DFT results

| Formula | Symmetry | Theory | Formation energy of a compound per Hg atom by the RPA [eV] |
|---|---|---|---|
| CaHg2 | P6/mmm | derived from the RPA on formation and cohesion (on PBEsol's orbitals) | -0.74 |